Calculated properties

At the r²SCAN level, the 121Sb Mössbauer spectrum of MnPd7Sb2As2 in I4/mmm shows an isomeric shift of Sb referred to InSb of -1.55 mm/s, a signed quadrupole coupling constant (QCC) of Sb of 3.04 mm/s, a Vzz(Sb) of -6.93 ×10²¹ V/m² and a quadrupole asymmetry parameter for antimony of 0.00. According to r²SCAN+rVV10, the Mössbauer signal from 121Sb nuclei in tetragonal CsMnSb in P4/nmm, tetragonal has an isomeric shift of Sb referred to InSb of 1.30 mm/s, a signed quadrupole coupling constant (QCC) of Sb of 0.49 mm/s, a Vzz(Sb) of -1.12 ×10²¹ V/m² and a quadrupole asymmetry parameter for antimony of 0.00. According to r²SCAN, the Mössbauer signal from 121Sb nuclei in trigonal CoFeSbO₆ in P3̄1c, trigonal has an isomeric shift of Sb referred to InSb of 7.49 mm/s, a signed quadrupole coupling constant (QCC) of Sb of -2.62 mm/s, a Vzz(Sb) of 5.97 ×10²¹ V/m² and a quadrupole asymmetry parameter for antimony of 0.00. According to r²SCAN, the Mössbauer signal from 121Sb nuclei in tetragonal Sr₂Au₄Ge₃Sb in P4̄m2, tetragonal has an isomeric shift of Sb referred to InSb of -1.19 mm/s, a signed quadrupole coupling constant (QCC) of Sb of 4.31 mm/s, a Vzz(Sb) of -9.82 ×10²¹ V/m² and a quadrupole asymmetry parameter for antimony of 0.00. At the r²SCAN+rVV10 level, the Mössbauer signal from 121Sb nuclei in cubic Cs₂SbBr₆Cl in Fm3̄m, cubic shows an isomeric shift of Sb referred to InSb of 0.25 mm/s and a signed quadrupole coupling constant (QCC) of Sb of 0.00 mm/s. At the r²SCAN+rVV10 level, the Mössbauer signal from 121Sb nuclei in orthorhombic BiSbO₃ in Pnnm, orthorhombic shows an isomeric shift of Sb referred to InSb of -2.47 mm/s, a signed quadrupole coupling constant (QCC) of Sb of 17.34 mm/s, a Vzz(Sb) of -39.5 ×10²¹ V/m² and a quadrupole asymmetry parameter for antimony of 0.39. According to r²SCAN, the 121Sb Mössbauer spectrum of Sc6RuSb2 in P-62m has an isomeric shift of Sb referred to InSb of 1.79 mm/s, a signed quadrupole coupling constant (QCC) of Sb of 0.35 mm/s, a Vzz(Sb) of -0.81 ×10²¹ V/m² and a quadrupole asymmetry parameter for antimony of 0.25. At the r²SCAN level, the Mössbauer signal from 121Sb nuclei in orthorhombic MgPd₈Sb₂ in Immm, orthorhombic shows an isomeric shift of Sb referred to InSb of 1.80 mm/s, a signed quadrupole coupling constant (QCC) of Sb of -1.40 mm/s, a Vzz(Sb) of 3.20 ×10²¹ V/m² and a quadrupole asymmetry parameter for antimony of 0.90.